DFT results

crystal, case, method, remark, result
amorphous In-Ga oxide (In:Ga = 1:5), "O atom (bonded to 2 In and 1 Ga; 3.44 Å from the defect) at an O vacancy holding two H (charge +2; as one H on metal and a hydroxyl; the missing O was bonded to 3 Ga; nearest metals Ga at 1.8 Å, Ga at 2.1 Å, Ga at 2.1 Å, Ga at 3.1 Å and Ga at 3.6 Å)", LAK on r2SCAN geometries, such values missed their lab check; a learned potential made the glass, ¹⁷O quadrupolar coupling constant C_Q 5.39 MHz
amorphous In-Zn mixed oxide with a molar In-to-Zn ratio of 1:1, "O atom (bonded to 2 In and 1 Zn; 3.68 Å from the defect) at an O vacancy (charge 0; the missing O was bonded to 3 In; nearest metals In at 2.0 Å, In at 2.3 Å, In at 2.6 Å, Zn at 3.2 Å and Zn at 3.3 Å)", r2SCAN meta-GGA, such values missed their lab check; a learned potential made the glass; it may ionize in a larger cell, ¹⁷O quadrupolar coupling constant C_Q 5.11 MHz; EFG tensor asymmetry 0.23
amorphous In-Ga mixed oxide with a molar In-to-Ga ratio of 2:1, "O atom (bonded to 3 In at 2.07 to 2.12 Å), pristine structure from quench run 3", r2SCAN with semicore states, such values missed their lab check; a learned potential made the glass, ¹⁷O quadrupolar coupling constant C_Q 6.30 MHz
amorphous In-Ga mixed oxide with a molar In-to-Ga ratio of 1:1, "O atom (bonded to 2 In and 1 Ga; 2.91 Å from the defect) at interstitial H (charge +1; as a hydroxyl; nearest metals In at 2.6 Å, In at 2.6 Å, In at 3.0 Å, In at 3.4 Å and In at 3.4 Å)", HSE06 on r2SCAN geometries, such values missed their lab check; a learned potential made the glass, ¹⁷O quadrupolar coupling constant C_Q 4.43 MHz
amorphous In-Zn mixed oxide with a molar In-to-Zn ratio of 5:1, "O atom (bonded to 3 In and 1 Zn; 3.40 Å from the defect) at an O vacancy holding two H (charge +2; as one H on metal and a hydroxyl; the missing O was bonded to 3 In; nearest metals In at 1.9 Å, In at 2.2 Å, In at 2.7 Å, In at 3.1 Å and In at 3.3 Å)", LAK on r2SCAN geometries, such values missed their lab check; a learned potential made the glass, ¹⁷O quadrupolar coupling constant C_Q -2.04 MHz
amorphous In-Ga mixed oxide with a molar In-to-Ga ratio of 1:2, "O atom (bonded to 1 In and 3 Ga at 1.95 to 2.19 Å), pristine structure from quench run 3", r2SCAN with semicore states, such values missed their lab check; a learned potential made the glass, ¹⁷O quadrupolar coupling constant C_Q 2.68 MHz
amorphous Ga-Zn oxide (Ga:Zn = 1:5), "O atom (bonded to 4 Zn; 2.53 Å from the defect) at an O vacancy holding two H (charge 0; as two H on metals; the missing O was bonded to 4 Zn; nearest metals Zn at 1.6 Å, Zn at 2.1 Å, Zn at 2.1 Å, Zn at 2.7 Å and Zn at 3.5 Å)", HSE06 on r2SCAN geometries, such values missed their lab check; a learned potential made the glass; includes a lasting rearrangement of the glass, ¹⁷O quadrupolar coupling constant C_Q -2.33 MHz
amorphous In-Zn mixed oxide with a molar In-to-Zn ratio of 2:1, "O atom (bonded to 3 In and 1 Zn; to 1 In and 2 Zn without the defect; 2.68 Å from the defect) at an O vacancy with one H 3.7 Å away (charge -1; as H on metal; the missing O was bonded to 1 In and 2 Zn; the metals nearest to the vacant site are Zn at 1.7 Å, In at 1.8 Å, Zn at 1.8 Å, Zn at 3.0 Å and In at 3.4 Å)", HSE06 on r2SCAN geometries, "such values missed their lab check; a learned potential made the glass; it may ionize in a larger cell; metals trap two of the electrons, and in HSE06 such forms are almost never as stable as charge +1; the sign means little, as η is near 1", ¹⁷O quadrupolar coupling constant C_Q 1.93 MHz
a-Ga2O3, "O atom (bonded to 3 Ga; 3.76 Å from the defect) at an O vacancy (charge 0; the missing O was bonded to 2 Ga; nearest metals Ga at 1.4 Å, Ga at 1.6 Å, Ga at 2.7 Å, Ga at 3.6 Å and Ga at 3.6 Å)", r2SCAN meta-GGA, "such values missed their lab check; a learned potential made the glass; the sign means little, as η is near 1", ¹⁷O quadrupolar coupling constant C_Q -5.04 MHz; EFG tensor asymmetry 1
amorphous In-Ga-Zn oxide (In:Ga:Zn = 3:2:1), "O atom (bonded to 4 In; 3.27 Å from the defect) at interstitial H (charge +1; as a hydroxyl; nearest metals Ga at 2.4 Å, In at 2.5 Å, In at 2.8 Å, In at 2.9 Å and In at 3.0 Å)", LAK on r2SCAN geometries, such values missed their lab check; a learned potential made the glass, ¹⁷O quadrupolar coupling constant C_Q 2.59 MHz
amorphous Ga-Zn mixed oxide with a molar Ga-to-Zn ratio of 1:1, "O atom (bonded to 2 Ga and 1 Zn; 2.01 Å from the defect) at interstitial H (charge +1; as a hydroxyl; nearest metals Zn at 2.4 Å, Zn at 2.5 Å, Zn at 2.5 Å, Ga at 3.0 Å and Zn at 3.0 Å)", HSE06 on r2SCAN geometries, such values missed their lab check; a learned potential made the glass, ¹⁷O quadrupolar coupling constant C_Q -3.73 MHz
amorphous In-Ga-Zn-O (In:Ga:Zn = 4:1:1), "O atom (bonded to 1 In, 1 Ga and 1 Zn; to 2 In, 1 Ga and 1 Zn without the defect; 2.54 Å from the defect) at an O vacancy with one H 4.0 Å away (charge -1; as H on metal; the missing O was bonded to 4 In; the metals nearest to the vacant site are In at 1.7 Å, In at 1.9 Å, In at 2.0 Å, Zn at 3.7 Å and Ga at 3.8 Å)", r2SCAN meta-GGA, "such values missed their lab check; a learned potential made the glass; metals trap two of the electrons, and in HSE06 such forms are almost never as stable as charge +1", ¹⁷O quadrupolar coupling constant C_Q 4.76 MHz; EFG tensor asymmetry 0.79
amorphous In-Ga-Zn-O (In:Ga:Zn = 1:3:6), "O atom (of a hydroxyl; neighbours In at 2.10 Å (which has 5 O), Zn at 2.26 Å (5 O), In at 2.28 Å (5 O); H at 0.990 Å; 0.99 Å from the defect) at an O vacancy holding two H (charge +2; as one H on metal and a hydroxyl; the missing O was bonded to 3 In and 1 Zn; nearest metals In at 2.2 Å, In at 2.4 Å, Zn at 2.5 Å, In at 3.1 Å and In at 3.2 Å)", LAK on r2SCAN geometries, such values missed their lab check; a learned potential made the glass, ¹⁷O quadrupolar coupling constant C_Q -5.50 MHz; EFG tensor asymmetry 0.35
amorphous In-Zn oxide (In:Zn = 1:2), "O atom (bonded to 3 In and 1 Zn; to 2 In and 1 Zn without the defect; 2.81 Å from the defect) at an O vacancy (charge +2; the missing O was bonded to 2 In and 1 Zn; nearest metals In at 2.1 Å, Zn at 2.2 Å, In at 2.3 Å, Zn at 2.6 Å and Zn at 3.2 Å)", r2SCAN meta-GGA, such values missed their lab check; a learned potential made the glass, ¹⁷O quadrupolar coupling constant C_Q -2.59 MHz; EFG tensor asymmetry 0.73
amorphous In-Ga-Zn oxide (In:Ga:Zn = 1:4:1), "O atom (bonded to 2 Ga and 2 Zn; 2.81 Å from the defect) at an O vacancy holding one H (charge +1; as H on metal; the missing O was bonded to 2 Ga and 1 Zn; nearest metals Ga at 1.9 Å, Ga at 1.9 Å, Zn at 2.3 Å, Zn at 3.6 Å and Zn at 3.7 Å)", LAK on r2SCAN geometries, such values missed their lab check; a learned potential made the glass, ¹⁷O quadrupolar coupling constant C_Q 2.74 MHz
amorphous In-Ga-Zn-O (In:Ga:Zn = 2:3:1), "O atom (bonded to 2 In and 1 Ga at 1.85 to 2.14 Å), pristine structure from quench run 7", r2SCAN with semicore states, such values missed their lab check; a learned potential made the glass, ¹⁷O quadrupolar coupling constant C_Q 4.30 MHz
amorphous Ga-Zn mixed oxide with a molar Ga-to-Zn ratio of 5:1, "O atom (bonded to 2 Ga and 1 Zn; 3.65 Å from the defect) at interstitial H (charge -1; as a hydroxyl; nearest metals Ga at 2.4 Å, Ga at 2.6 Å, Zn at 2.7 Å, Ga at 3.0 Å and Ga at 3.2 Å)", r2SCAN meta-GGA, such values missed their lab check; a learned potential made the glass; metals trap two of the electrons; includes a lasting rearrangement of the glass, ¹⁷O quadrupolar coupling constant C_Q 5.43 MHz; EFG tensor asymmetry 0.77
amorphous In-Ga-Zn oxide (In:Ga:Zn = 3:1:1), "O atom (bonded to 2 Ga and 1 Zn; 2.64 Å from the defect) at an O vacancy (charge 0; the missing O was bonded to 2 In and 1 Ga; nearest metals In at 1.6 Å, Ga at 1.7 Å, In at 2.2 Å, In at 3.1 Å and Zn at 3.5 Å)", HSE06 on r2SCAN geometries, such values missed their lab check; a learned potential made the glass, ¹⁷O quadrupolar coupling constant C_Q 5.99 MHz
amorphous In-Zn mixed oxide with a molar In-to-Zn ratio of 1:5, "O atom (bonded to 3 In and 1 Zn; 3.39 Å from the defect) at an O vacancy (charge 0; the missing O was bonded to 1 In and 3 Zn; nearest metals In at 2.1 Å, Zn at 2.2 Å, Zn at 2.5 Å, Zn at 2.7 Å and Zn at 3.1 Å)", r2SCAN meta-GGA, "such values missed their lab check; a learned potential made the glass; it may ionize in a larger cell; the sign means little, as η is near 1", ¹⁷O quadrupolar coupling constant C_Q 2.43 MHz; EFG tensor asymmetry 0.93
amorphous Ga-Zn mixed oxide with a molar Ga-to-Zn ratio of 2:1, "O atom (bonded to 3 Ga; 3.15 Å from the defect) at interstitial H (charge -1; as H on metal; nearest metals Ga at 1.5 Å, Zn at 2.2 Å, Ga at 2.7 Å, Ga at 3.2 Å and Zn at 3.7 Å)", LAK on r2SCAN geometries, such values missed their lab check; a learned potential made the glass; usually not the lowest form at this charge, ¹⁷O quadrupolar coupling constant C_Q 5.57 MHz
amorphous InGaZnO4 (cooled at 3 K/ps), "O atom (bonded to 1 In, 2 Ga and 1 Zn; 3.32 Å from the defect) at interstitial H (charge +1; as a hydroxyl; nearest metals Ga at 2.5 Å, In at 2.7 Å, Ga at 2.9 Å, In at 3.1 Å and Zn at 3.1 Å)", LAK on r2SCAN geometries, such values missed their lab check; a learned potential made the glass, ¹⁷O quadrupolar coupling constant C_Q -1.80 MHz
amorphous In-Ga oxide (In:Ga = 3:1), "O atom (bonded to 2 In and 1 Ga at 1.81 to 2.14 Å), defect-free, quenched sample 7", LAK on r2SCAN geometries, such values missed their lab check; a learned potential made the glass, ¹⁷O quadrupolar coupling constant C_Q 4.10 MHz
amorphous Ga-Zn mixed oxide with a molar Ga-to-Zn ratio of 1:2, "O atom (bonded to 1 Ga and 2 Zn; 2.97 Å from the defect) at an O vacancy holding one H (charge +1; as H on metal; the missing O was bonded to 1 Ga and 2 Zn; nearest metals Ga at 1.7 Å, Zn at 1.9 Å, Zn at 3.3 Å, Zn at 3.3 Å and Ga at 3.3 Å)", LAK on r2SCAN geometries, such values missed their lab check; a learned potential made the glass, ¹⁷O quadrupolar coupling constant C_Q -5.00 MHz
amorphous In-Ga-Zn oxide (In:Ga:Zn = 2:1:3), "O atom (bonded to 3 In and 1 Ga; 2.89 Å from the defect) at interstitial H (charge -1; as H on metal; nearest metals Ga at 1.6 Å, In at 2.1 Å, In at 2.9 Å, Zn at 3.4 Å and Ga at 3.7 Å)", r2SCAN meta-GGA, such values missed their lab check; a learned potential made the glass; usually not the lowest form at this charge; includes a lasting rearrangement of the glass, ¹⁷O quadrupolar coupling constant C_Q 3.41 MHz; EFG tensor asymmetry 0.36
amorphous In-Ga-Zn-O (In:Ga:Zn = 2:1:2), "O atom (bonded to 1 In, 1 Ga and 1 Zn; 2.98 Å from the defect) at interstitial H (charge -1; as a hydroxyl; nearest metals In at 2.6 Å, In at 2.7 Å, Ga at 2.7 Å, In at 2.8 Å and In at 3.0 Å)", r2SCAN meta-GGA, "such values missed their lab check; a learned potential made the glass; it may ionize in a larger cell; metals trap two of the electrons, and in HSE06 such forms are almost never as stable as charge +1; includes a lasting rearrangement of the glass; the sign means little, as η is near 1", ¹⁷O quadrupolar coupling constant C_Q 3.11 MHz; EFG tensor asymmetry 0.91
amorphous In-Ga-Zn oxide (In:Ga:Zn = 2:1:1), "O atom (bonded to 2 In, 1 Ga and 1 Zn; 3.38 Å from the defect) at an O vacancy holding one H (charge -1; as H on metal; the missing O was bonded to 1 In, 1 Ga and 1 Zn; nearest metals Ga at 1.5 Å, In at 1.8 Å, Zn at 2.1 Å, In at 3.6 Å and In at 3.6 Å)", r2SCAN meta-GGA, "such values missed their lab check; a learned potential made the glass; it may ionize in a larger cell; metals trap two of the electrons, and in HSE06 such forms are almost never as stable as charge +1", ¹⁷O quadrupolar coupling constant C_Q 1.42 MHz; EFG tensor asymmetry 0.78
amorphous In-Ga-Zn-O (In:Ga:Zn = 5:1:6), "O atom (bonded to 3 In and 1 Zn; 2.89 Å from the defect) at interstitial H (charge -1; as H on metal; nearest metals In at 1.9 Å, In at 2.1 Å, Zn at 2.7 Å, Zn at 2.9 Å and In at 3.1 Å)", r2SCAN meta-GGA, such values missed their lab check; a learned potential made the glass; usually not the lowest form at this charge, ¹⁷O quadrupolar coupling constant C_Q 2.03 MHz; EFG tensor asymmetry 0.22